DFT results

Compound & System & Theory & Remark & Result \\
\hline
non-crystalline In–Ga–Zn oxide with [In]:[Ga]:[Zn] = 5:1:6 & Zn atom (bonded to 4 O at 1.89 to 2.12 Å), defect-free, quenched sample 4 & HSE06 on r2SCAN geometries & such values missed their lab check; a learned potential made the glass & zinc-67 quadrupolar coupling C_Q -31.0 MHz \\
amorphous In-Zn mixed oxide with a molar In-to-Zn ratio of 1:3 & Zn atom (bonded to 4 O; 2.25 Å from the defect) at interstitial H (charge +1; as a hydroxyl; nearest metals Zn at 2.3 Å, Zn at 2.4 Å, Zn at 2.4 Å, Zn at 2.6 Å and Zn at 2.6 Å) & HSE06 on r2SCAN geometries & such values missed their lab check; a learned potential made the glass; the sign means little, as η is near 1 & zinc-67 quadrupolar coupling C_Q 19.0 MHz \\
amorphous InGaZnO4 of low density (5.24 g/cm³) & Zn atom (bonded to 4 O; 3.97 Å from the defect) at an O vacancy (charge 0; the missing O was bonded to 2 In and 1 Ga; nearest metals In at 1.7 Å, In at 1.8 Å, Ga at 2.2 Å, Ga at 2.9 Å and In at 3.4 Å) & r²SCAN & such values missed their lab check; a learned potential made the glass & zinc-67 quadrupolar coupling C_Q 31.0 MHz; quadrupolar asymmetry parameter η$_{Q}$ 0.56 \\
amorphous In-Zn mixed oxide with a molar In-to-Zn ratio of 1:2 & Zn atom (bonded to 4 O; 3.43 Å from the defect) at interstitial H (charge -1; as a hydroxyl; nearest metals Zn at 2.5 Å, Zn at 2.5 Å, Zn at 2.6 Å, Zn at 2.6 Å and In at 2.7 Å) & LAK on r2SCAN geometries & such values missed their lab check; a learned potential made the glass; it may ionize in a larger cell; metals trap two of the electrons, and in HSE06 such forms are almost never as stable as charge +1 & zinc-67 quadrupolar coupling C_Q 31.8 MHz \\
non-crystalline In–Ga–Zn oxide with [In]:[Ga]:[Zn] = 2:1:3 & Zn atom (bonded to 4 O; 3.06 Å from the defect) at interstitial H (charge -1; as a hydroxyl; nearest metals Zn at 2.4 Å, Zn at 2.5 Å, In at 2.6 Å, In at 2.6 Å and In at 2.7 Å) & r²SCAN & such values missed their lab check; a learned potential made the glass; metals trap two of the electrons, and in HSE06 such forms are almost never as stable as charge +1; includes a lasting rearrangement of the glass & zinc-67 quadrupolar coupling C_Q 13.2 MHz; quadrupolar asymmetry parameter η$_{Q}$ 0.36 \\
non-crystalline In–Ga–Zn oxide with [In]:[Ga]:[Zn] = 1:1:4 & Zn atom (neighbours O at 1.89, 1.90 and 1.95 Å; nearest metal Zn at 3.11 Å; 2.48 Å from the defect) at an O vacancy (charge +2; the missing O was bonded to 1 In and 3 Zn; nearest metals In at 1.6 Å, Zn at 2.5 Å, Zn at 2.5 Å, Zn at 2.7 Å and Ga at 3.0 Å) & r²SCAN & such values missed their lab check; a learned potential made the glass & zinc-67 quadrupolar coupling C_Q 49.9 MHz; quadrupolar asymmetry parameter η$_{Q}$ 0.15 \\
non-crystalline In–Ga–Zn oxide with [In]:[Ga]:[Zn] = 1:3:2 & Zn atom (bonded to 5 O; to 4 O without the defect; 3.58 Å from the defect) at an O vacancy holding two H (charge +2; as one H on metal and a hydroxyl; the missing O was bonded to 1 Ga and 3 Zn; nearest metals Ga at 1.7 Å, Zn at 2.1 Å, Zn at 2.2 Å, Zn at 2.7 Å and Ga at 3.0 Å) & LAK on r2SCAN geometries & such values missed their lab check; a learned potential made the glass; includes a lasting rearrangement of the glass & zinc-67 quadrupolar coupling C_Q 24.1 MHz \\
amorphous In-Zn mixed oxide with a molar In-to-Zn ratio of 1:5 & Zn atom (bonded to 4 O; 3.57 Å from the defect) at an O vacancy holding one H (charge +1; as H on metal; the missing O was bonded to 3 In; nearest metals In at 2.1 Å, In at 2.2 Å, In at 2.9 Å, In at 3.5 Å and Zn at 3.6 Å) & r²SCAN & such values missed their lab check; a learned potential made the glass & zinc-67 quadrupolar coupling C_Q 15.6 MHz; quadrupolar asymmetry parameter η$_{Q}$ 0.52 \\